{"formula": "Ca6PN2", "sg": "C2/m", "xc": "r²SCAN", "electrons outside the atoms per formula unit": 0.72}
{"formula": "CoAl(110) on LiGaO2(100) (β-NaFeO2 structure)", "xc": "r2SCAN+rVV10", "remark": "this method failed its lab check", "work of separation [J/m²]": 1.18, "work of adhesion (at most twice the metal's surface energy) [J/m²]": 1.18, "contact angle [degrees]": 124}
{"formula": "amorphous Fe73B16Ta11", "xc": "r²SCAN", "remark": "a learned potential made the glass; the density missed its lab check", "mean coordination by solid-angle shells": 12.235, "mean bond length by solid-angle shells [Å]": 2.544}
{"formula": "monoclinic Bi2O3(010) on a monoclinic LuNbO4(010) substrate", "xc": "r2SCAN+rVV10 with HSE06 band edges", "remark": "this method missed its lab check", "conduction offset (film less substrate) [eV]": 0.07}
{"formula": "monoclinic KSbB2O6", "sg": "Cc", "case": "temp. 300 K", "xc": "r²SCAN", "lattice thermal conductivity within one 100 nm grain (a) [W/(m K)]": 1.9, "lattice thermal conductivity within one 100 nm grain (b) [W/(m K)]": 1.9, "lattice thermal conductivity within one 100 nm grain (c) [W/(m K)]": 3.1}
{"formula": "monoclinic SnSe3", "sg": "P21/m", "xc": "r2SCAN+SOC", "remark": "The undoped crystal's own electrons and holes change the coefficient by 10 μV/K or more up to 10²⁰ per cm³ at 300 K, up to 10²⁰ at 600 K and up to 10²¹ at 900 K, and the second set's often at heavier doping and lower temperature too. Those values hang on the overlap, and on giving electrons and holes the same relaxation time. r2SCAN can close a real gap. HSE06 gives these bands no gap", "undoped Seebeck coefficient (third, 300 K) [μV/K]": 9, "undoped Seebeck coefficient (third, 600 K) [μV/K]": -7}
{"formula": "tetragonal Ag2MgGeO4", "sg": "I-4", "case": "Ge-site Al, Δμ from equilibrium with the host's decomposition products", "xc": "r2SCAN with HSE06 band edges", "formation energy with Fermi level in mid gap [eV]": 1.48}
{"formula": "orthorhombic LiMnPu2O8", "sg": "Cmmm", "xc": "r²SCAN", "formation energy [eV/atom]": -2.46}